Simulation summary

Task: estimate the r²SCAN result for ScMg₄ (I4/mmm).
Answer: Drude plasma energy ħΩ_p 4.83 eV, rms Fermi velocity ⟨v_F²⟩^(1/2) 6.44 ×10⁵ m/s, resistivity–mean free path product (ρλ) 14.5 ×10⁻¹⁶ Ω m², lowest Drude plasma frequency 4.45 eV, maximum plasma frequency 5.01 eV and ρλ product along the best axis 13.3 ×10⁻¹⁶ Ω m²

Task: estimate the HSE result for K₂BaThS₄ (P2/m).
Answer: computed E_gap 3.18 eV

Q: What does r2SCAN+rVV10 give for Y₈InSb₃Te₄ (R3̄m)?
A: The reflectivity (450 nm) is 33 %, the reflectivity (550 nm) is 34 %, the reflectivity (633 nm) is 29 % and the reflectivity (650 nm) is 28 %.

Q: What does r²SCAN give for ScHfCoSi₂ (C2/m)?
A: The number of electrons in occupied 3p states per Si atom is 3.1 and the occupied Si 3p band center relative to the Fermi level is -3.41 eV.

Q: What does r2SCAN+U+rVV10 give for TlAgMnCl₅ (P1̄)?
A: The principal EFG component V_zz at the Tl site is 5.20 ×10²¹ V/m², the EFG asymmetry parameter η at the Tl site is 0.32, the principal EFG component V_zz at the Mn site is 1.18 ×10²¹ V/m², the EFG asymmetry parameter η at the Mn site is 0.44, the magnitude of e²qQ/h at the Mn site is 9.44 MHz and the highest pure quadrupole resonance frequency of manganese is 2.74 MHz.

Task: estimate the r²SCAN result for Ti₆IrPt (Pm3̄).
Answer: logarithmic volume derivative of the magnetic moment 1.69 and bulk modulus (K) 171 GPa

Q: What does r²SCAN give for NaCa₃(CO₃)₄ (R32)?
A: The formation energy from the elements is -2.16 eV/atom.

Task: estimate the r²SCAN result for ZrNi₄As₂ (P4₂/mnm).
Answer: net magnetic moment μ 0.08 Bohr magnetons per atom

Task: estimate the HSE result for CaP₇ (P2₁/c).
Answer: computed minimum direct band gap 1.89 eV and computed band-gap energy (incl. SOC) 1.62 eV

Task: estimate the r²SCAN result for SrPdAuAl₂ (P4/nmm).
Answer: avg. Bader vol. (Sr) 18.4 Å^3, avg. Bader vol. (Pd) 27.2 Å^3, avg. Bader vol. (Au) 37.2 Å^3 and avg. Bader vol. (Al) 10.1 Å^3

Task: estimate the r2SCAN+rVV10 result for Cs2PoI4 (I4/mmm).
Answer: energy separation between the two highest valence bands 0.89 eV

Q: What does r²SCAN give for Ba₂ZnGa₃Al₄ (P4̄m2)?
A: The interband contribution to ε_2 at 3 eV is 19 and the interband contribution to ε_2 at 5 eV is 5.0.